Relaxed structures from a DFT study of an adlayer of CH3C on Al-terminated Ni2Al3(10-11)

They can include metastable forms and reference structures, such as a clean host or a free molecule. Learned potentials proposed many of the starting structures, and made any amorphous part.

A slab (Al60C22H33Ni30), relaxed in rev-vdW-DF2 with the first 50 atoms held:
145
Lattice="11.7163 0 0 -5.5533 10.3166 0 0 0 25" pbc="T T F"
Al 5.361 1.13 6
Al 1.908 3.193 6
Al -1.546 5.256 6
Al 6.716 7.32 6
Al 3.262 9.383 6
Al 2.685 0.572 6.107
Al 8.154 1.882 6.054
Al -0.769 2.635 6.107
Al 4.7 3.946 6.054
Al 7.493 4.698 6.107
Al 1.246 6.009 6.054
Al 4.039 6.762 6.107
Al -2.208 8.072 6.054
Al 0.585 8.825 6.107
Al 6.055 10.136 6.054
Ni 9.837 0.777 7.418
Ni 6.383 2.841 7.418
Ni 2.929 4.904 7.418
Ni -0.524 6.967 7.418
Ni -3.978 9.031 7.418
Ni 7.162 0.221 7.528
Ni 3.708 2.284 7.528
Ni 0.254 4.348 7.528
Ni -3.2 6.411 7.528
Ni 5.063 8.474 7.528
Al 2.598 0.427 8.839
Al -0.856 2.49 8.839
Al 7.407 4.553 8.839
Al 3.953 6.617 8.839
Al 0.499 8.68 8.839
Al 5.391 1.179 8.892
Al 8.184 1.932 8.946
Al 1.937 3.243 8.892
Al 4.73 3.995 8.946
Al -1.517 5.306 8.892
Al 1.276 6.059 8.946
Al 6.746 7.369 8.892
Al -2.178 8.122 8.946
Al 3.292 9.433 8.892
Al 6.085 10.185 8.946
Ni 7.074 0.074 10.257
Ni 3.62 2.138 10.257
Ni 0.166 4.201 10.257
Ni -3.287 6.264 10.257
Ni 4.975 8.328 10.257
Ni 0.945 1.582 10.366
Ni 9.207 3.645 10.366
Ni 5.753 5.708 10.366
Ni 2.299 7.771 10.366
Ni -1.155 9.835 10.366
Al 2.633 0.474 11.674
Al 8.127 1.74 11.671
Al -0.845 2.518 11.726
Al 4.644 3.838 11.747
Al 7.424 4.582 11.723
Al 1.135 5.915 11.676
Al 3.959 6.635 11.702
Al -2.291 7.975 11.673
Al 0.509 8.678 11.737
Al 6.011 10.023 11.676
Al 5.45 1.24 11.796
Al 1.971 3.332 11.799
Al -1.5 5.331 11.753
Al 6.767 7.411 11.795
Al 3.313 9.444 11.813
Ni 0.889 1.459 12.993
Ni 5.661 5.587 12.975
Ni -1.232 9.696 13.015
Ni 9.077 3.433 13.134
Ni 2.199 7.557 13.126
Ni 9.96 0.754 13.227
Ni -3.906 9.156 13.166
Ni 6.549 2.93 13.332
Ni 2.96 5.097 13.322
Ni -0.665 7.012 13.257
Al 2.745 0.644 14.432
Al -2.182 5.39 14.357
Al 5.404 1.091 14.502
Al -0.687 2.736 14.516
Al 1.988 3.157 14.507
Al 6.734 7.537 14.529
Al 0.57 8.814 14.531
Al 3.382 9.119 14.548
Al 0.709 5.719 14.628
Al 8.249 1.425 14.675
Al 4.598 3.74 14.725
C 7.918 3.375 14.789
C 2.478 6.507 14.791
Al -2.372 8.101 14.801
Al 6.051 10.058 14.796
Al 6.858 5 14.995
Al 4.453 6.402 14.974
C 10.257 1.151 15.355
C 3.69 2.087 15.406
C -0.561 7.478 15.389
C 5.032 8.313 15.438
C -3.787 9.6 15.41
C 8.216 6.439 15.457
C 1.513 10.315 15.469
C 0.438 3.988 15.553
C 5.246 4.975 16.117
C 8.072 3.111 16.328
C 2.537 6.634 16.349
H 8.103 2.06 16.688
H 9.002 3.559 16.712
H 2.01 7.538 16.695
H 2.081 5.756 16.831
H 3.531 6.679 16.83
C -0.578 6.837 16.787
C 10.188 0.972 16.898
C 3.537 2.096 16.95
H 7.221 3.539 16.887
H -1.249 5.969 16.874
C -3.559 9.437 16.942
C 8.143 6.335 17.022
C 5.083 8.315 17.01
C 1.241 10.218 17.004
C 0.415 3.756 17.077
H 0.387 6.484 17.166
H -2.488 9.427 17.228
H 0.284 9.708 17.218
H 9.411 0.281 17.252
H 11.136 0.615 17.331
H 2.685 1.493 17.288
H 0.552 2.693 17.334
H 3.368 3.107 17.341
H 10.005 1.933 17.401
H 8.357 5.329 17.412
H 7.14 6.585 17.383
H 5.35 7.325 17.408
H -4.015 8.553 17.385
H 5.806 9.015 17.438
H 6.73 0.884 17.506
H 4.427 1.704 17.47
H -2.881 6.998 17.549
H -0.922 7.578 17.532
H 4.118 8.573 17.473
H -3.995 10.3 17.477
H -0.532 4.069 17.551
H 1.211 4.294 17.623
C 5.145 4.788 17.634
H 2.012 9.65 17.551
H 5.442 3.778 17.969
H 4.119 4.934 18.025
H 5.779 5.481 18.215

A slab (Al60C22H33Ni30), relaxed in rev-vdW-DF2 with the first 50 atoms held:
145
Lattice="11.7163 0 0 -5.5533 10.3166 0 0 0 25" pbc="T T F"
Al 5.361 1.13 6
Al 1.908 3.193 6
Al -1.546 5.256 6
Al 6.716 7.32 6
Al 3.262 9.383 6
Al 2.685 0.572 6.107
Al 8.154 1.882 6.054
Al -0.769 2.635 6.107
Al 4.7 3.946 6.054
Al 7.493 4.698 6.107
Al 1.246 6.009 6.054
Al 4.039 6.762 6.107
Al -2.208 8.072 6.054
Al 0.585 8.825 6.107
Al 6.055 10.136 6.054
Ni 9.837 0.777 7.418
Ni 6.383 2.841 7.418
Ni 2.929 4.904 7.418
Ni -0.524 6.967 7.418
Ni -3.978 9.031 7.418
Ni 7.162 0.221 7.528
Ni 3.708 2.284 7.528
Ni 0.254 4.348 7.528
Ni -3.2 6.411 7.528
Ni 5.063 8.474 7.528
Al 2.598 0.427 8.839
Al -0.856 2.49 8.839
Al 7.407 4.553 8.839
Al 3.953 6.617 8.839
Al 0.499 8.68 8.839
Al 5.391 1.179 8.892
Al 8.184 1.932 8.946
Al 1.937 3.243 8.892
Al 4.73 3.995 8.946
Al -1.517 5.306 8.892
Al 1.276 6.059 8.946
Al 6.746 7.369 8.892
Al -2.178 8.122 8.946
Al 3.292 9.433 8.892
Al 6.085 10.185 8.946
Ni 7.074 0.074 10.257
Ni 3.62 2.138 10.257
Ni 0.166 4.201 10.257
Ni -3.287 6.264 10.257
Ni 4.975 8.328 10.257
Ni 0.945 1.582 10.366
Ni 9.207 3.645 10.366
Ni 5.753 5.708 10.366
Ni 2.299 7.771 10.366
Ni -1.155 9.835 10.366
Al 2.648 0.524 11.69
Al 8.112 1.758 11.701
Al 4.559 3.88 11.68
Al 7.489 4.611 11.726
Al 1.159 5.96 11.695
Al 6.767 7.418 11.732
Al -2.268 7.955 11.665
Al 5.971 10.03 11.682
Al 5.425 1.209 11.769
Al -0.84 2.502 11.764
Al 1.922 3.328 11.792
Al -1.487 5.329 11.848
Al 4.013 6.678 11.751
Al 0.527 8.711 11.767
Al 3.288 9.484 11.776
Ni 5.727 5.495 12.969
Ni -3.9 9.161 13.009
Ni -1.299 9.692 13.039
Ni 0.869 1.379 13.055
Ni 6.387 2.975 13.079
Ni 9.105 3.436 13.188
Ni 2.292 7.635 13.214
Ni 9.896 0.779 13.271
Ni 2.946 5.139 13.323
Ni -0.619 7.092 13.296
Al 5.165 1.222 14.438
Al 1.858 3.202 14.432
Al 6.941 7.297 14.366
Al 3.928 9.05 14.401
Al 0.717 9.036 14.528
Al 2.655 0.559 14.597
Al 7.975 1.576 14.587
Al -0.776 2.546 14.644
Al 4.599 3.771 14.641
Al 0.841 5.865 14.646
Al -1.805 5.193 14.665
C 2.705 6.484 14.835
Al 7.143 4.719 14.972
Al 4.663 6.293 15.008
Al -2.343 8.195 14.952
Al -5.238 9.844 15.095
C 8.614 3.354 15.195
C 10.436 0.733 15.31
C 3.505 2.231 15.304
C -0.34 7.574 15.305
C -3.278 6.372 15.389
C 5.368 8.1 15.441
C 6.649 0.41 15.5
C 0.207 4.124 15.461
C -3.411 9.61 16.01
C 5.484 4.795 16.077
C 2.535 6.613 16.391
C 9.634 0.485 16.591
C 9.139 3.502 16.64
H 3.569 9.811 16.626
H 2.472 7.675 16.681
H 8.809 1.188 16.777
C 3.401 2.303 16.846
H 1.645 6.136 16.836
C -0.489 7.396 16.84
H 9.93 2.792 16.925
H -2.159 4.495 16.895
C 8.187 6.416 16.923
C 6.483 0.393 17.028
C 0.456 3.913 16.992
H 3.379 6.172 16.961
C 5.373 8.122 17.003
H 2.481 1.828 17.207
H 3.37 3.34 17.2
H -0.69 6.361 17.166
H 7.598 7.292 17.202
H 0.359 2.85 17.285
H 8.303 3.349 17.349
H 1.468 4.208 17.31
H 7.628 5.545 17.288
H -1.29 8.015 17.279
H -0.055 10.312 17.333
H 4.238 1.819 17.367
H 5.715 7.166 17.416
H 0.424 7.716 17.366
H 4.385 8.306 17.447
H 6.038 8.895 17.431
H 10.28 0.517 17.488
H 6.567 1.4 17.478
H -2.616 6.45 17.532
C -3.267 9.747 17.536
H 1.681 10.084 17.543
H -0.241 4.466 17.64
C 5.416 4.58 17.593
H -2.255 10.072 17.838
H 5.741 3.565 17.889
H 1.59 0.174 17.968
H 4.404 4.7 18.022
H -3.456 8.811 18.086
H 6.049 5.277 18.169

A slab (Al60C24H36Ni30), relaxed in rev-vdW-DF2 with the first 50 atoms held:
150
Lattice="11.7163 0 0 -5.5533 10.3166 0 0 0 25" pbc="T T F"
Al 5.361 1.13 6
Al 1.908 3.193 6
Al -1.546 5.256 6
Al 6.716 7.32 6
Al 3.262 9.383 6
Al 2.685 0.572 6.107
Al 8.154 1.882 6.054
Al -0.769 2.635 6.107
Al 4.7 3.946 6.054
Al 7.493 4.698 6.107
Al 1.246 6.009 6.054
Al 4.039 6.762 6.107
Al -2.208 8.072 6.054
Al 0.585 8.825 6.107
Al 6.055 10.136 6.054
Ni 9.837 0.777 7.418
Ni 6.383 2.841 7.418
Ni 2.929 4.904 7.418
Ni -0.524 6.967 7.418
Ni -3.978 9.031 7.418
Ni 7.162 0.221 7.528
Ni 3.708 2.284 7.528
Ni 0.254 4.348 7.528
Ni -3.2 6.411 7.528
Ni 5.063 8.474 7.528
Al 2.598 0.427 8.839
Al -0.856 2.49 8.839
Al 7.407 4.553 8.839
Al 3.953 6.617 8.839
Al 0.499 8.68 8.839
Al 5.391 1.179 8.892
Al 8.184 1.932 8.946
Al 1.937 3.243 8.892
Al 4.73 3.995 8.946
Al -1.517 5.306 8.892
Al 1.276 6.059 8.946
Al 6.746 7.369 8.892
Al -2.178 8.122 8.946
Al 3.292 9.433 8.892
Al 6.085 10.185 8.946
Ni 7.074 0.074 10.257
Ni 3.62 2.138 10.257
Ni 0.166 4.201 10.257
Ni -3.287 6.264 10.257
Ni 4.975 8.328 10.257
Ni 0.945 1.582 10.366
Ni 9.207 3.645 10.366
Ni 5.753 5.708 10.366
Ni 2.299 7.771 10.366
Ni -1.155 9.835 10.366
Al 2.597 0.41 11.64
Al 7.37 4.493 11.57
Al -0.805 2.495 11.713
Al 4.548 3.905 11.652
Al 1.213 5.878 11.65
Al -2.296 7.939 11.677
Al 0.489 8.65 11.651
Al 5.953 10.027 11.698
Al 5.372 1.26 11.812
Al 8.017 1.786 11.758
Al 1.948 3.244 11.841
Al -1.502 5.334 11.767
Al 4.025 6.716 11.786
Al 6.78 7.406 11.829
Al 3.311 9.512 11.81
Ni 2.194 7.649 13.035
Ni -1.259 9.618 12.983
Ni 9.168 3.53 13.05
Ni 5.721 5.53 13.124
Ni -0.428 6.909 13.12
Ni 9.811 0.947 13.179
Ni 0.928 1.327 13.171
Ni 6.271 3.011 13.174
Ni 2.914 5.06 13.202
Ni -3.97 9.161 13.255
Al 7.89 5.198 14.046
Al 3.072 0.804 14.379
Al -0.761 2.58 14.496
Al 0.544 8.683 14.525
Al 1.849 3.175 14.581
Al 6.905 7.405 14.636
Al -2.078 7.948 14.55
Al 4.355 4.055 14.68
Al -1.352 5.263 14.703
Al 1.224 5.789 14.719
Al 3.92 7.246 14.731
Al 5.632 9.793 14.704
C 1.4 0.008 14.847
C 6.328 4.295 14.79
Al 5.492 1.489 14.93
Al 7.903 2.819 14.934
C 2.441 8.669 14.91
Al 8.342 0.221 14.982
C -0.852 9.981 14.954
C -0.246 7.026 15.249
C 10.155 1.014 15.376
C 3.127 5.573 15.365
C -3.121 6.463 15.401
C 3.574 2.415 15.488
C 0.197 4.029 15.473
C 5.443 8.039 15.672
C 7.125 1.454 16.042
C 6.064 4.47 16.318
C -1.447 9.581 16.332
C 1.121 0.027 16.362
H -2.075 8.655 16.414
H 5.791 5.513 16.526
C 2.238 8.455 16.481
H 5.274 3.832 16.746
H 6.266 10.115 16.706
H 3.442 0.017 16.756
H 1.339 1.016 16.787
C 2.915 5.193 16.849
C -0.423 6.668 16.755
H 1.197 8.345 16.829
C 9.962 1.209 16.898
H 6.948 4.225 16.929
C -3.386 6.393 16.93
H 2.783 7.6 16.897
H -3.821 9.598 16.891
C 3.679 2.206 17.039
C 0.104 3.747 17.012
H 2.466 4.21 17.008
H -1.087 5.82 16.98
H 2.618 9.324 17.044
H -0.646 9.42 17.071
H 9.365 2.102 17.155
H 0.531 6.402 17.228
H 7.281 6.547 17.198
C 5.315 8.047 17.211
H 4.476 1.508 17.326
H 0.59 2.799 17.294
H 9.482 0.362 17.414
H 10.927 1.339 17.405
H -0.94 3.664 17.357
H 3.859 5.205 17.421
H 8.622 5.426 17.379
H 2.26 5.901 17.385
H -0.818 7.497 17.355
H 2.759 1.819 17.505
H -2.83 7.161 17.493
C 6.921 1.279 17.552
H 3.911 3.118 17.602
H 0.565 4.51 17.647
H 4.961 7.081 17.615
H 4.607 8.796 17.596
H 6.269 8.251 17.727
H 6.269 0.422 17.797
H 6.443 2.164 18.01
H 7.844 1.109 18.127

A slab (Al60C24H36Ni30), relaxed in rev-vdW-DF2 with the first 50 atoms held:
150
Lattice="11.7163 0 0 -5.5533 10.3166 0 0 0 25" pbc="T T F"
Al 5.361 1.13 6
Al 1.908 3.193 6
Al -1.546 5.256 6
Al 6.716 7.32 6
Al 3.262 9.383 6
Al 2.685 0.572 6.107
Al 8.154 1.882 6.054
Al -0.769 2.635 6.107
Al 4.7 3.946 6.054
Al 7.493 4.698 6.107
Al 1.246 6.009 6.054
Al 4.039 6.762 6.107
Al -2.208 8.072 6.054
Al 0.585 8.825 6.107
Al 6.055 10.136 6.054
Ni 9.837 0.777 7.418
Ni 6.383 2.841 7.418
Ni 2.929 4.904 7.418
Ni -0.524 6.967 7.418
Ni -3.978 9.031 7.418
Ni 7.162 0.221 7.528
Ni 3.708 2.284 7.528
Ni 0.254 4.348 7.528
Ni -3.2 6.411 7.528
Ni 5.063 8.474 7.528
Al 2.598 0.427 8.839
Al -0.856 2.49 8.839
Al 7.407 4.553 8.839
Al 3.953 6.617 8.839
Al 0.499 8.68 8.839
Al 5.391 1.179 8.892
Al 8.184 1.932 8.946
Al 1.937 3.243 8.892
Al 4.73 3.995 8.946
Al -1.517 5.306 8.892
Al 1.276 6.059 8.946
Al 6.746 7.369 8.892
Al -2.178 8.122 8.946
Al 3.292 9.433 8.892
Al 6.085 10.185 8.946
Ni 7.074 0.074 10.257
Ni 3.62 2.138 10.257
Ni 0.166 4.201 10.257
Ni -3.287 6.264 10.257
Ni 4.975 8.328 10.257
Ni 0.945 1.582 10.366
Ni 9.207 3.645 10.366
Ni 5.753 5.708 10.366
Ni 2.299 7.771 10.366
Ni -1.155 9.835 10.366
Al 4.581 3.885 11.562
Al 2.614 0.478 11.748
Al -0.824 2.542 11.709
Al 7.492 4.588 11.718
Al -1.509 5.342 11.738
Al 1.163 5.898 11.674
Al 3.951 6.661 11.673
Al -2.358 8.052 11.696
Al 6.009 10 11.708
Al 5.399 1.264 11.785
Al 8.015 1.754 11.752
Al 6.75 7.417 11.828
Al 0.584 8.806 11.796
Al 3.322 9.453 11.793
Al 1.941 3.252 11.869
Ni 0.818 1.384 13.038
Ni 5.662 5.538 13.005
Ni -0.595 7.151 12.981
Ni 9.931 0.875 13.122
Ni 6.306 3.093 13.115
Ni 9.101 3.332 13.105
Ni 3.063 4.945 13.151
Ni 2.105 7.473 13.247
Ni -1.224 9.753 13.171
Ni -3.907 9.158 13.301
Al 4.162 2.76 14.318
Al -1.851 5.247 14.342
Al 4.205 6.694 14.394
Al 3.468 9.206 14.434
C 5.438 4.388 14.505
Al 6.848 7.344 14.616
Al -0.58 2.557 14.675
Al 1.62 3.997 14.716
C 4.696 0.741 14.79
Al 2.552 0.8 14.764
C 2.382 6.027 14.849
Al 0.488 9.094 14.783
Al 6.557 1.495 14.908
Al 7.56 4.239 14.88
Al -2.146 7.897 14.928
Al 6.003 10.053 14.936
Al 0.413 6.375 14.967
C -0.266 4.471 15.337
C -3.692 9.342 15.344
C 8.303 6.13 15.39
C 5.07 8.165 15.401
Al 8.988 1.426 15.54
C 2.091 10.123 15.511
C 2.604 2.634 15.66
C 5.17 4.598 16.012
C -0.439 7.82 16.031
C 10.861 1.189 16.129
C 7.61 2.74 16.172
H 4.098 4.66 16.223
C 4.539 0.526 16.346
H 5.648 5.505 16.433
C 2.442 6.316 16.413
H 5.536 3.755 16.614
H 2.15 7.357 16.602
H -0.609 9.881 16.669
H 3.514 0.538 16.753
H 5.066 1.314 16.915
C -0.416 4.353 16.885
C 8.384 6.005 16.949
H 3.414 6.181 16.905
C -3.793 9.101 16.882
H 1.743 5.691 16.998
C 4.921 8.196 16.953
C 2.108 10.053 17.074
C 2.796 2.772 17.187
H -1.359 3.861 17.163
H -4.374 8.22 17.176
H 0.384 3.758 17.345
H 8.809 5.045 17.264
H 3.885 8.272 17.294
H -2.798 8.964 17.34
H -0.423 5.333 17.383
H 7.395 6.067 17.436
H -2.719 6.78 17.419
H 5.339 7.297 17.442
H 2.121 9.021 17.448
H 5.437 9.049 17.402
H -4.248 9.964 17.395
H 6.797 0.215 17.548
H 8.557 0.21 17.529
H 3.846 2.73 17.523
H 2.405 3.722 17.59
C -0.361 7.811 17.576
C -0.648 1.316 17.651
C 7.458 2.898 17.698
H 2.283 1.975 17.75
H 0.38 1.615 17.912
H 6.872 3.788 17.992
H -1.017 7.064 18.046
H 0.65 7.589 17.96
H 10.414 2.067 18.12
H -0.641 8.772 18.051
H 10.872 0.378 18.196
H 6.969 2.043 18.197
H 8.429 3.02 18.212

A slab (Al60C24H36Ni30), relaxed in rev-vdW-DF2 with the first 50 atoms held:
150
Lattice="11.7163 0 0 -5.5533 10.3166 0 0 0 25" pbc="T T F"
Al 5.361 1.13 6
Al 1.908 3.193 6
Al -1.546 5.256 6
Al 6.716 7.32 6
Al 3.262 9.383 6
Al 2.685 0.572 6.107
Al 8.154 1.882 6.054
Al -0.769 2.635 6.107
Al 4.7 3.946 6.054
Al 7.493 4.698 6.107
Al 1.246 6.009 6.054
Al 4.039 6.762 6.107
Al -2.208 8.072 6.054
Al 0.585 8.825 6.107
Al 6.055 10.136 6.054
Ni 9.837 0.777 7.418
Ni 6.383 2.841 7.418
Ni 2.929 4.904 7.418
Ni -0.524 6.967 7.418
Ni -3.978 9.031 7.418
Ni 7.162 0.221 7.528
Ni 3.708 2.284 7.528
Ni 0.254 4.348 7.528
Ni -3.2 6.411 7.528
Ni 5.063 8.474 7.528
Al 2.598 0.427 8.839
Al -0.856 2.49 8.839
Al 7.407 4.553 8.839
Al 3.953 6.617 8.839
Al 0.499 8.68 8.839
Al 5.391 1.179 8.892
Al 8.184 1.932 8.946
Al 1.937 3.243 8.892
Al 4.73 3.995 8.946
Al -1.517 5.306 8.892
Al 1.276 6.059 8.946
Al 6.746 7.369 8.892
Al -2.178 8.122 8.946
Al 3.292 9.433 8.892
Al 6.085 10.185 8.946
Ni 7.074 0.074 10.257
Ni 3.62 2.138 10.257
Ni 0.166 4.201 10.257
Ni -3.287 6.264 10.257
Ni 4.975 8.328 10.257
Ni 0.945 1.582 10.366
Ni 9.207 3.645 10.366
Ni 5.753 5.708 10.366
Ni 2.299 7.771 10.366
Ni -1.155 9.835 10.366
Al 1.125 5.951 11.567
Al 8.11 1.749 11.71
Al -0.843 2.536 11.742
Al 7.437 4.606 11.707
Al 4.041 6.663 11.717
Al 6.759 7.407 11.733
Al -2.287 7.96 11.671
Al 0.497 8.725 11.685
Al 5.911 10.112 11.697
Al 2.685 0.546 11.788
Al 5.423 1.202 11.785
Al 1.943 3.333 11.787
Al 4.56 3.821 11.75
Al 3.3 9.485 11.821
Al -1.511 5.311 11.87
Ni 9.08 3.457 13.038
Ni 2.215 7.61 13.012
Ni -4.039 9.21 12.982
Ni 6.475 2.936 13.114
Ni 2.863 5.178 13.109
Ni 5.648 5.397 13.103
Ni 0.889 1.504 13.157
Ni -0.406 6.994 13.163
Ni 9.913 0.907 13.304
Ni -1.358 9.525 13.27
Al 6.423 7.319 14.331
Al 5.58 0.946 14.421
Al 0.7 4.886 14.356
Al 0.754 8.742 14.415
C 1.967 6.48 14.526
Al 3.397 9.402 14.604
Al 2.611 0.822 14.745
C 1.242 2.846 14.723
Al -0.895 2.891 14.745
Al 7.659 4.63 14.664
Al -1.849 6.027 14.726
C -1.059 8.074 14.847
Al 8.107 1.806 14.931
Al 3.116 3.562 14.863
Al 4.116 6.315 14.872
Al 6.118 9.975 14.908
Al -3.031 8.445 14.987
C 10.132 1.12 15.335
C 7.996 6.543 15.346
C 4.864 8.204 15.385
C 1.627 10.227 15.401
C 4.192 1.877 15.476
Al 5.527 3.491 15.538
C -0.847 4.699 15.704
C 1.834 6.764 16.045
C -3.9 9.915 16.018
C 7.4 3.257 16.119
C 4.144 4.811 16.15
C 1.137 2.628 16.287
H 0.864 7.218 16.284
C -1.109 8.159 16.428
H 2.591 7.454 16.462
H 1.664 1.729 16.612
H 0.125 2.499 16.704
H 1.885 5.851 16.655
H 1.567 3.478 16.847
C 10.043 0.848 16.866
C 7.806 6.415 16.887
H -0.826 7.198 16.885
C 4.982 8.085 16.942
H -2.106 8.365 16.872
H -0.46 8.929 16.858
C 4.232 1.763 17.035
C 1.488 10.235 16.955
H 6.874 5.89 17.138
H 3.922 10.271 17.146
C -0.68 4.743 17.237
H 6.018 0.085 17.306
H 11.039 0.712 17.319
H 5.314 7.088 17.256
H 4.255 0.715 17.359
H 7.623 0.715 17.427
H 9.579 1.696 17.398
H -3.102 5.851 17.37
H -3.965 7.394 17.384
H 5.691 8.797 17.377
H 1.826 9.291 17.419
H 3.377 2.224 17.543
H 5.135 2.224 17.491
H 4.027 8.259 17.468
C 7.632 3.373 17.638
H 0.358 4.918 17.575
C -3.825 9.961 17.562
H -0.984 3.807 17.736
C 3.952 4.939 17.674
H -1.275 5.534 17.724
H 8.662 3.675 17.883
H 1.315 0.572 18.004
H 3.43 5.865 17.974
H -2.794 9.902 17.95
H 3.379 4.113 18.13
H 6.98 4.116 18.126
H -4.368 9.145 18.062
H 7.448 2.427 18.175
H 4.912 4.966 18.222

A slab (Al60C24H36Ni30), relaxed in rev-vdW-DF2 with the first 50 atoms held:
150
Lattice="11.7163 0 0 -5.5533 10.3166 0 0 0 25" pbc="T T F"
Al 5.361 1.13 6
Al 1.908 3.193 6
Al -1.546 5.256 6
Al 6.716 7.32 6
Al 3.262 9.383 6
Al 2.685 0.572 6.107
Al 8.154 1.882 6.054
Al -0.769 2.635 6.107
Al 4.7 3.946 6.054
Al 7.493 4.698 6.107
Al 1.246 6.009 6.054
Al 4.039 6.762 6.107
Al -2.208 8.072 6.054
Al 0.585 8.825 6.107
Al 6.055 10.136 6.054
Ni 9.837 0.777 7.418
Ni 6.383 2.841 7.418
Ni 2.929 4.904 7.418
Ni -0.524 6.967 7.418
Ni -3.978 9.031 7.418
Ni 7.162 0.221 7.528
Ni 3.708 2.284 7.528
Ni 0.254 4.348 7.528
Ni -3.2 6.411 7.528
Ni 5.063 8.474 7.528
Al 2.598 0.427 8.839
Al -0.856 2.49 8.839
Al 7.407 4.553 8.839
Al 3.953 6.617 8.839
Al 0.499 8.68 8.839
Al 5.391 1.179 8.892
Al 8.184 1.932 8.946
Al 1.937 3.243 8.892
Al 4.73 3.995 8.946
Al -1.517 5.306 8.892
Al 1.276 6.059 8.946
Al 6.746 7.369 8.892
Al -2.178 8.122 8.946
Al 3.292 9.433 8.892
Al 6.085 10.185 8.946
Ni 7.074 0.074 10.257
Ni 3.62 2.138 10.257
Ni 0.166 4.201 10.257
Ni -3.287 6.264 10.257
Ni 4.975 8.328 10.257
Ni 0.945 1.582 10.366
Ni 9.207 3.645 10.366
Ni 5.753 5.708 10.366
Ni 2.299 7.771 10.366
Ni -1.155 9.835 10.366
Al 8.081 1.778 11.684
Al 4.641 3.813 11.731
Al 7.447 4.51 11.732
Al 1.112 5.91 11.65
Al 4.011 6.63 11.694
Al -2.316 7.988 11.662
Al 0.522 8.698 11.703
Al 6.008 10.04 11.651
Al 2.684 0.614 11.823
Al 5.428 1.18 11.833
Al -0.825 2.613 11.787
Al 1.969 3.331 11.779
Al 6.776 7.427 11.75
Al 3.292 9.443 11.829
Al -1.547 5.359 11.853
Ni -1.249 9.634 12.95
Ni 5.769 5.507 12.95
Ni 2.2 7.523 13.005
Ni 9.886 0.866 13.062
Ni 0.774 1.428 13.06
Ni -0.608 7.134 13.226
Ni -3.872 9.29 13.177
Ni 6.429 2.848 13.306
Ni 9.057 3.45 13.273
Ni 3.036 5.091 13.267
Al 1.636 3.409 14.417
Al 7.025 7.376 14.355
Al 0.729 9.137 14.482
Al -1.692 5.313 14.648
Al 0.925 6.024 14.589
Al 3.538 8.658 14.585
Al 5.81 10.024 14.627
Al 7.934 1.338 14.655
C 2.851 6.568 14.712
Al 4.148 0.787 14.825
Al 4.592 3.565 14.842
C 5.87 1.774 14.892
Al -0.843 2.533 14.88
Al 7.204 4.763 14.937
Al -2.186 8.254 14.925
Al 4.789 6.257 14.951
C 8.799 3.09 15.192
C -0.215 7.602 15.254
C 5.404 8.171 15.325
C 0.056 4.383 15.399
C -3.241 6.406 15.417
Al 1.703 0.913 15.465
C 3.005 2.501 15.521
C 2.315 9.842 15.529
C -0.182 1.08 16.087
C 5.516 4.836 16.101
C -2.501 9.848 16.072
C 2.655 6.454 16.283
C 6.17 1.826 16.412
H 2.773 5.405 16.585
H 7.222 1.73 16.73
C 8.853 3.501 16.683
H 1.699 6.81 16.689
C -0.493 7.354 16.75
H 5.867 2.8 16.812
C 0.305 4.228 16.938
H -2.265 4.397 16.895
H 3.41 7.02 16.86
C 5.51 8.318 16.87
H 5.631 1.046 16.972
H -0.713 6.309 17.007
C -3.478 6.557 16.952
C 3.05 2.606 17.078
H 7.858 3.724 17.113
C 2.155 9.72 17.063
H 0.697 3.232 17.162
H -3.723 7.59 17.226
H -1.324 7.942 17.152
H 6.431 8.838 17.171
H 9.273 2.688 17.3
H 7.397 5.95 17.292
H 4.679 8.893 17.3
H 2.986 3.643 17.427
H 1.015 4.944 17.37
H 5.526 7.342 17.375
H 0.366 7.66 17.373
H 1.103 9.712 17.395
H 3.954 2.176 17.529
H -0.606 4.323 17.547
H 2.597 8.797 17.468
H 8.186 0.227 17.619
C 11.152 0.995 17.571
H 2.203 2.095 17.573
C 5.34 4.849 17.636
H -2.621 6.264 17.575
C -2.433 9.851 17.623
H 10.123 0.631 17.721
H 4.305 5.075 17.944
H -1.438 10.161 17.997
H 2.402 0.215 18.11
H -0.51 1.97 18.084
H 5.583 3.893 18.142
H -2.625 8.87 18.085
H 0.079 0.313 18.152
H 5.955 5.598 18.161
